Computed values

Crystal  Space group  System  lab value  Method  Remark  Result
monoclinic hafnium(IV) oxide  -  V_Hf, total magnetic moment 1 μB for q = -3 and 0 μB for q = -4  -  DD-r²SCAN  one charge is never the lowest (negative U)  (3−/4−) thermodynamic transition level above the valence band edge 2.42 eV; (3−/4−) thermodynamic transition level below the conduction band edge 4.16 eV
zinc-blende carborundum  -  Au_Si  -  DD-RSH-CAM  spin-orbit coupling matters here, and is left out; less sure for a partly filled d or f shell  (1+/0) thermodynamic transition level above the valence band edge 0.72 eV; (1+/0) thermodynamic transition level below the conduction band edge 1.72 eV; (0/1−) thermodynamic transition level above the valence band edge 1.83 eV; (0/1−) thermodynamic transition level below the conduction band edge 0.61 eV
zirconium(IV) oxide  Pca2₁, orthorhombic  K_Zr  -  hybrid DFT (HSE06)  the host's gap may be too narrow  (0/1−) thermodynamic transition level above the valence band edge 1.08 eV; (0/1−) thermodynamic transition level below the conduction band edge 4.45 eV; (1−/3−) thermodynamic transition level above the valence band edge 1.64 eV; (1−/3−) thermodynamic transition level below the conduction band edge 3.89 eV
B_ad on free-standing ML 2H-WS₂  -  -  -  r²SCAN+rVV10  the same atoms are lower as another defect; such values missed their lab check  (1+/0) thermodynamic transition level above the valence band edge 1.06 eV; (1+/0) thermodynamic transition level below the conduction band edge 0.91 eV; ε(+1/0) vs. vacuum -4.89 eV; (0/1−) thermodynamic transition level above the valence band edge 1.93 eV; (0/1−) thermodynamic transition level below the conduction band edge 0.04 eV; ε(0/-1) vs. vacuum -4.02 eV
gallium mononitride  -  Si_Ga-Cd_Ga, total magnetic moment 1 μB for q = +1 and 0 μB for q = 0  -  HISS  this method missed its lab check  (1+/0) thermodynamic transition level above the valence band edge 0.39 eV; (1+/0) thermodynamic transition level below the conduction band edge 3.67 eV
substitutional vanadium (V on Mo) in free-standing 1L 2H-MoS₂  -  -  -  hybrid DFT (HSE06)  such values missed their lab check  (1+/0) thermodynamic transition level above the valence band edge -0.10 eV; (1+/0) thermodynamic transition level below the conduction band edge 2.33 eV; ε(+1/0) vs. vacuum -6.48 eV; (0/1−) thermodynamic transition level above the valence band edge 0.77 eV; (0/1−) thermodynamic transition level below the conduction band edge 1.46 eV; ε(0/-1) vs. vacuum -5.61 eV
rhombohedral germanium(II) telluride  -  Bᵢ  -  DD-RSH-CAM  a lower state may be missing; spin-orbit coupling matters here, and is left out; a charge may not be stable; this method missed its lab check  (2−/3−) thermodynamic transition level above the valence band edge 0.34 eV; (2−/3−) thermodynamic transition level below the conduction band edge 0.20 eV
interstitial In atom in Si-rich hydrogenated amorphous silicon nitride (a-SiN:H) containing 13 at.% H  -  most stable site in each amorphous cell, cell-averaged  -  PBEsol on r²SCAN geometries  not checked against measurements; the glass is a bond-switching model; charge or spin leaves the guest in some cells  (1+/0) thermodynamic transition level above the valence band edge 1.62 eV
elemental silicon  -  Gd_Si  -  G0W0 from r²SCAN + r²SCAN relaxation energies  not converged with the cell's size; a charge may not be stable; not checked against measurements; 4f levels left out  (1+/0) thermodynamic transition level above the valence band edge 0.56 eV; (0/1−) thermodynamic transition level above the valence band edge 0.75 eV
α-Si3N4  P31c  Se on N's site, on the 6c site with 3 Si neighbours at a mean 1.73 Å  -  G0W0 from r²SCAN + r²SCAN relaxation energies  the host's gap may be too narrow; not converged with the cell's size; not checked against measurements  (1+/1−) thermodynamic transition level above the valence band edge 4.51 eV
YAG (Y3Al5O12)  Ia-3d  Mo on Al's site, on the 16a site with 6 O neighbours at a mean 1.92 Å  -  DD-RSH-CAM  less sure for a partly filled d or f shell; the host's gap may be too wide  (3+/2+) thermodynamic transition level above the valence band edge 2.26 eV; (3+/2+) thermodynamic transition level below the conduction band edge 5.83 eV; (2+/1+) thermodynamic transition level above the valence band edge 3.29 eV; (2+/1+) thermodynamic transition level below the conduction band edge 4.80 eV; (1+/0) thermodynamic transition level above the valence band edge 4.45 eV; (1+/0) thermodynamic transition level below the conduction band edge 3.64 eV
N on Si's site in free-standing monolayer MoSi2N4  -  -  -  r²SCAN+rVV10+SOC  such values missed their lab check  (1+/0) thermodynamic transition level above the valence band edge -0.81 eV; (1+/0) thermodynamic transition level below the conduction band edge 2.71 eV; ε(+1/0) vs. vacuum -6.28 eV; (0/1−) thermodynamic transition level above the valence band edge 0.89 eV; (0/1−) thermodynamic transition level below the conduction band edge 1.01 eV; ε(0/-1) vs. vacuum -4.58 eV
sapphire (aluminum(III) oxide)  -  Hᵢ-Mg_Al, lowest-energy configuration for each charge state  -  hybrid DFT (HSE06)  not checked against measurements  (2+/0) thermodynamic transition level above the valence band edge 0.42 eV; pressure coefficient of the (+2/0) charge transition level with respect to the valence band edge -12 meV/GPa; pressure dependence of the (+2/0) level depth below E_C, d(E_C − E_T)/dP 63 meV/GPa
single Mo impurity atom in a borosilicate glass of composition four B to 15 Si  -  most stable site in each amorphous cell, cell-averaged  -  r²SCAN+rVV10 on r²SCAN geometries  not checked against measurements; the glass is a bond-switching model  (2+/1+) thermodynamic transition level above the valence band edge 1.92 eV; (1+/0) thermodynamic transition level above the valence band edge 3.83 eV
N on O's site in amorphous In-Zn oxide (In:Zn = 2:1)  -  mean over 3 sites with 3 In around the replaced O  -  hybrid DFT (HSE06)  a learned potential made the glass; not checked against measurements, and a related check on crystals missed  (1+/1−) thermodynamic transition level above the valence band edge 1.57 eV
sinoite (disilicon dinitride oxide)  -  Cuᵢ  -  G0W0 from r²SCAN + r²SCAN relaxation energies  a lower state may be missing; less sure for a partly filled d or f shell; the carriers may be the host's own; an unsure finite-size correction; a charge may not be stable; the host's gap may be too narrow; not converged with the cell's size; not checked against measurements  (2+/1+) thermodynamic transition level above the valence band edge 0.45 eV
GaAl₇N₈  Cm, monoclinic  Fe_Ga, ordered phase of the alloy  -  r²SCAN with HSE06 band edges  less sure for a partly filled d or f shell; a charge may not be stable; the host's gap may be too narrow; this method missed its lab check  (2+/1+) thermodynamic transition level above the valence band edge 0.26 eV; (2+/1+) thermodynamic transition level below the conduction band edge 4.97 eV
Ta3N5  Cmcm  C on N's site, on the 4c site with 4 Ta neighbours at a mean 2.14 Å  -  hybrid DFT (HSE06)  an unsure finite-size correction; not checked against measurements  (5+/1−) thermodynamic transition level above the valence band edge 1.26 eV; (5+/1−) thermodynamic transition level below the conduction band edge 1.01 eV
bixbyite In2O3  Ia-3  Li on In's site, on the In site with 6 O neighbours at a mean 2.19 Å, net spin 1 μB at charge +1 and 0 μB at charge 0  -  HISS  the same atoms are lower as another defect; this method missed its lab check  (1+/0) thermodynamic transition level above the valence band edge 1.13 eV; (1+/0) thermodynamic transition level below the conduction band edge 2.42 eV
rutile magnesium difluoride  -  Zr_Mg  -  r²SCAN with HSE06 band edges  less sure for a partly filled d or f shell; the host's gap may be too narrow  (1+/0) thermodynamic transition level above the valence band edge 7.79 eV; (1+/0) thermodynamic transition level below the conduction band edge 1.68 eV
interstitial Ga in amorphous SiBCN containing 8% H  -  most stable site in each amorphous cell, cell-averaged  -  r²SCAN+rVV10 on r²SCAN geometries  not checked against measurements; the glass is a bond-switching model; the guest binds to a flaw of the glass in some cells; a charge between them is left out, as it didn't stay on the guest  (3+/1+) thermodynamic transition level above the valence band edge 0.06 eV
indium gallium zinc oxide  P2/m, monoclinic  Se_O, cation-ordered structure, O site coordinated by 1 Ga + 3 In, average distance 2.15 Å, total magnetic moment 1 μB for q = +3 and 0 μB for q = +2, metastable configuration for q = +2  -  DFT (r2SCAN)  it has rearranged away from the named sites; one charge is never the lowest (negative U); an unsure charge correction; one charge would lose its carrier to a band; this method missed its lab check  (3+/2+) thermodynamic transition level above the valence band edge -0.36 eV; (3+/2+) thermodynamic transition level below the conduction band edge 2.16 eV
Te-site Au in free-standing 2H-MoTe₂ single layer  -  -  -  dielectric-dependent range-separated hybrid r²SCAN  such values missed their lab check  (1+/0) thermodynamic transition level above the valence band edge 0.67 eV; (1+/0) thermodynamic transition level below the conduction band edge 1.23 eV; ε(+1/0) vs. vacuum -4.73 eV; (0/1−) thermodynamic transition level above the valence band edge 1.29 eV; (0/1−) thermodynamic transition level below the conduction band edge 0.61 eV; ε(0/-1) vs. vacuum -4.11 eV
cubic diamond (carbon)  -  Au_C, lowest-energy configuration for each charge state  -  hybrid DFT (HSE06)  the spin is unsure  (0/1−) thermodynamic transition level above the valence band edge 3.48 eV; pressure coefficient of the (0/-1) charge transition level with respect to the valence band edge 3 meV/GPa; pressure dependence of the (0/-1) level depth below E_C, d(E_C − E_T)/dP 2 meV/GPa
Li atom inserted into amorphous Zr₂Al₂O₇  -  most stable site in each amorphous cell, cell-averaged  -  r²SCAN+rVV10 on r²SCAN geometries  not checked against measurements; a learned potential made the glass; charge or spin leaves the guest in some cells  (1+/0) thermodynamic transition level above the valence band edge 3.54 eV
rutile TiO2  P42/mnm  Pd on Ti's site  -  G0W0 from r²SCAN + r²SCAN relaxation energies  less sure for a partly filled d or f shell; a charge may not be stable; the host's gap is unsure; not converged with the cell's size; not checked against measurements  (0/1−) thermodynamic transition level above the valence band edge 1.88 eV
zinc monoselenide  -  Au_Zn  ZnSe (F-43m): defect level above the valence band 550 meV (for Au, acceptor, approximate value, unstrained ZnSe), defect level above the valence band 550 meV (for Au, acceptor, approximate value, photoluminescence)  r²SCAN with HSE06 band edges + a polaron self-interaction correction  spin-orbit coupling matters here, and is left out; less sure for a partly filled d or f shell; may be too deep; the host's gap may be too narrow; this method missed its lab check  (0/1−) thermodynamic transition level above the valence band edge 1.03 eV; (0/1−) thermodynamic transition level below the conduction band edge 1.39 eV
an adatom of Li on free-standing monolayer h-BN  -  -  -  hybrid DFT (HSE06)  such values missed their lab check  (1+/0) thermodynamic transition level above the valence band edge 3.16 eV; ε(+1/0) vs. vacuum -3.41 eV
indium monophosphide  -  V_P, lowest-energy configuration for each charge state  -  DD-r²SCAN  -  (1+/1−) thermodynamic transition level above the valence band edge 1.03 eV; pressure coefficient of the (+1/-1) charge transition level with respect to the valence band edge -52 meV/GPa; pressure dependence of the (+1/-1) level depth below E_C, d(E_C − E_T)/dP 139 meV/GPa
substitutional N on the O site in amorphous In-Zn-O (In:Zn = 1:1)  -  O site originally coordinated by Zn (1.97 Å) and three In (2.17, 2.17 and 2.22 Å)  -  hybrid DFT (HSE06)  a learned potential made the glass; not checked against measurements, and a related check on crystals missed; one site in one model  (1+/1−) thermodynamic transition level above the valence band edge 1.36 eV
2H-molybdenum(IV) selenide  -  Br_Se  -  hybrid DFT (HSE06)  a charge may not be stable; this method missed its lab check  (0/1−) thermodynamic transition level above the valence band edge 1.36 eV; (0/1−) thermodynamic transition level below the conduction band edge 0.05 eV
Se at the Ge site of monolayer GeSe in its puckered, phosphorene-type phase (free-standing)  -  -  -  rev-vdW-DF2  a carrier spreads over the cell; an unsure charge correction; such values missed their lab check  (1−/2−) thermodynamic transition level above the valence band edge 0.93 eV; (1−/2−) thermodynamic transition level below the conduction band edge 0.26 eV; ε(-1/-2) vs. vacuum -3.79 eV